DFT results

amorphous Ga-Zn oxide (Ga:Zn = 2:1), O atom (bonded to 2 Ga and 1 Zn; 3.09 Å from the defect) at an O vacancy (charge 0; the missing O was bonded to 2 Ga and 2 Zn; nearest metals Ga at 1.6 Å, Ga at 1.8 Å, Zn at 2.5 Å, Zn at 2.6 Å and Zn at 2.8 Å)
functional: HSE06 on r2SCAN geometries
remark: such values missed their lab check; a learned potential made the glass
oxygen-17 quadrupolar coupling C_Q: 5.92 MHz

amorphous In-Ga-Zn oxide (In:Ga:Zn = 1:3:6), O atom (bonded to 2 In and 2 Zn; 2.69 Å from the defect) at an O vacancy holding one H (charge +1; as H on metal; the missing O was bonded to 3 In and 1 Zn; nearest metals In at 2.2 Å, In at 2.5 Å, Zn at 2.5 Å, In at 2.5 Å and In at 3.0 Å)
functional: LAK on r2SCAN geometries
remark: such values missed their lab check; a learned potential made the glass
oxygen-17 quadrupolar coupling C_Q: -1.54 MHz

gallium zinc oxide (amorphous, 5 Ga per 1 Zn), O atom (bonded to 2 Ga and 1 Zn; 3.76 Å from the defect) at an O vacancy holding one H (charge +1; as H on metal; the missing O was bonded to 2 Ga and 1 Zn; nearest metals Ga at 1.6 Å, Zn at 2.3 Å, Ga at 2.8 Å, Ga at 2.8 Å and Ga at 3.2 Å)
functional: HSE06 on r2SCAN geometries
remark: such values missed their lab check; a learned potential made the glass
oxygen-17 quadrupolar coupling C_Q: 4.84 MHz

indium gallium oxide (amorphous, 1 In per 5 Ga), O atom (bonded to 3 Ga; 3.80 Å from the defect) at an O vacancy (charge 0; the missing O was bonded to 1 In and 2 Ga; nearest metals Ga at 1.6 Å, Ga at 2.1 Å, In at 2.2 Å, Ga at 3.0 Å and Ga at 3.3 Å)
functional: LAK on r2SCAN geometries
remark: such values missed their lab check; a learned potential made the glass
oxygen-17 quadrupolar coupling C_Q: 4.48 MHz

amorphous In-Ga-Zn oxide (In:Ga:Zn = 3:2:1), O atom (bonded to 2 In and 2 Ga; 2.39 Å from the defect) at interstitial H (charge -1; as H on metal; nearest metals In at 1.8 Å, In at 1.9 Å, Zn at 3.0 Å, In at 3.2 Å and Ga at 3.2 Å)
functional: LAK on r2SCAN geometries
remark: such values missed their lab check; a learned potential made the glass; usually not the lowest form at this charge; includes a lasting rearrangement of the glass
oxygen-17 quadrupolar coupling C_Q: -2.37 MHz

amorphous In-Zn oxide (In:Zn = 5:1), O atom (bonded to 3 In and 1 Zn at 2.07 to 2.21 Å), defect-free, quenched sample 6
functional: HSE06 on r2SCAN geometries
remark: such values missed their lab check; a learned potential made the glass
oxygen-17 quadrupolar coupling C_Q: 3.12 MHz

amorphous InGaZnO4 with a low mass density of 5.53 g cm⁻³, O atom (bonded to 2 In and 1 Ga; 2.59 Å from the defect) at interstitial H (charge +1; as a hydroxyl; nearest metals In at 2.5 Å, In at 2.6 Å, Ga at 2.9 Å, In at 3.2 Å and In at 3.5 Å)
functional: HSE06 on r2SCAN geometries
remark: such values missed their lab check; a learned potential made the glass
oxygen-17 quadrupolar coupling C_Q: 4.85 MHz

indium zinc oxide (amorphous, 1 In per 2 Zn), O atom (bonded to 1 In and 3 Zn at 1.99 to 2.11 Å), defect-free, melt-quenched sample 4
functional: r²SCAN
remark: such values missed their lab check; a learned potential made the glass; the sign means little, as η is near 1
oxygen-17 quadrupolar coupling C_Q: 2.65 MHz
ηQ: 0.99

amorphous InGaZnO_x (In/Ga/Zn molar ratio 2/3/1), O atom (bonded to 2 In and 1 Ga; 3.32 Å from the defect) at an O vacancy holding two H (charge +2; as one H on metal and a hydroxyl; the missing O was bonded to 1 In and 2 Ga; nearest metals Ga at 1.8 Å, In at 2.2 Å, Ga at 2.5 Å, Ga at 3.4 Å and Ga at 3.8 Å)
functional: HSE06 on r2SCAN geometries
remark: such values missed their lab check; a learned potential made the glass; the sign means little, as η is near 1
oxygen-17 quadrupolar coupling C_Q: 3.55 MHz

indium gallium oxide (amorphous, 1 In per 2 Ga), O atom (neighbours Ga at 1.81 Å (which has 4 O), Ga at 1.83 Å (4 O), Ga at 2.04 Å (4 O); 2.42 Å from the defect) at an O vacancy holding two H (charge 0; as two H on metals; the missing O was bonded to 1 In and 2 Ga; nearest metals Ga at 2.0 Å, Ga at 2.2 Å, In at 2.3 Å, Ga at 2.8 Å and Ga at 3.5 Å)
functional: r²SCAN
remark: such values missed their lab check; a learned potential made the glass
oxygen-17 quadrupolar coupling C_Q: 5.91 MHz
ηQ: 0.63

indium gallium oxide (amorphous, 2 In per 1 Ga), O atom (bonded to 4 In; 3.54 Å from the defect) at an O vacancy (charge +2; the missing O was bonded to 2 In and 1 Ga; nearest metals In at 2.2 Å, In at 2.2 Å, Ga at 2.9 Å, In at 3.1 Å and Ga at 3.2 Å)
functional: r²SCAN
remark: such values missed their lab check; a learned potential made the glass
oxygen-17 quadrupolar coupling C_Q: 3.04 MHz
ηQ: 0.41

amorphous Ga2O3, O atom (bonded to 3 Ga at 1.87 to 1.92 Å), defect-free, quenched sample 6
functional: HSE06 on r2SCAN geometries
remark: such values missed their lab check; a learned potential made the glass
oxygen-17 quadrupolar coupling C_Q: 6.26 MHz